{"compound": "BaZrSi2O7", "space_group": "C2", "method": "rigid-ion Morse (force field)", "bulk modulus [GPa]": 132}
{"compound": "K2CdThTe2S2", "space_group": "P2/m", "method": "DFT (PBEsol)", "S-wave velocity of the polycrystalline material [km s⁻¹]": 1.661, "Debye characteristic temperature from elastic data [K]": 175.5}